Simulation summary

Cu on Ti's site in amorphous Ti42Si8N50, mean over sites | r²SCAN (remark: not checked against measurements; a learned potential made the glass; other atoms move most in some hops; some hops end in hardly any well; sites were chosen for an easy hop of the host's atom) | barrier to hop into a neighbouring Ti vacancy: 0.43 eV
substitutional Ag on the Ti site in amorphous Ti<sub>38</sub>B<sub>25</sub>N<sub>37</sub>, mean value over the sites sampled | PBEsol on r2SCAN geometries (remark: not checked against measurements; a learned potential made the glass; only 1 site gave a value; sites were chosen for an easy hop of the host's atom) | barrier to hop into a neighbouring Ti vacancy: 0.26 eV | activation energy of the vacancy hop relative to Ti's own (barrier difference less binding): -0.71 eV
substitutional Pd on the Ti site in amorphous TiN, mean value over the sites sampled | r²SCAN (remark: not checked against measurements; a learned potential made the glass; some hops end in hardly any well; sites were chosen for an easy hop of the host's atom) | barrier to hop into a neighbouring Ti vacancy: 0.53 eV | activation energy of the vacancy hop relative to Ti's own (barrier difference less binding): -0.55 eV
substitutional Zn on the Ti site in amorphous Ti<sub>42</sub>C<sub>17</sub>N<sub>41</sub>, mean value over the sites sampled | r²SCAN (remark: not checked against measurements; a learned potential made the glass; some hops end in hardly any well; other atoms move most in some hops; sites were chosen for an easy hop of the host's atom) | barrier to hop into a neighbouring Ti vacancy: 0.41 eV
substitutional W on the Ti site in amorphous TiN, mean value over the sites sampled | PBEsol on r2SCAN geometries (remark: not checked against measurements; a learned potential made the glass; the electronic state varies in some hops; sites were chosen for an easy hop of the host's atom) | barrier to hop into a neighbouring Ti vacancy: 2.17 eV | activation energy of the vacancy hop relative to Ti's own (barrier difference less binding): 0.61 eV
substitutional Al on the Ti site in amorphous Ti<sub>47</sub>N<sub>33</sub>O<sub>20</sub>, mean value over the sites sampled | r²SCAN (remark: not checked against measurements; a learned potential made the glass; sites were chosen for an easy hop of the host's atom) | barrier to hop into a neighbouring Ti vacancy: 0.39 eV
substitutional Mo on the Ti site in amorphous Ru<sub>50</sub>Ti<sub>50</sub>, mean value over the sites sampled | RPBE on r2SCAN geometries (remark: not checked against measurements; a learned potential made the glass; only 1 site gave a value; sites were chosen for an easy hop of the host's atom) | barrier to hop into a neighbouring Ti vacancy: 1.93 eV
substitutional Cu on the Ti site in amorphous TiN, mean value over the sites sampled | r²SCAN (remark: not checked against measurements; a learned potential made the glass; only 2 sites gave a value; sites were chosen for an easy hop of the host's atom) | barrier to hop into a neighbouring Ti vacancy: 0.21 eV | activation energy of the vacancy hop relative to Ti's own (barrier difference less binding): -0.88 eV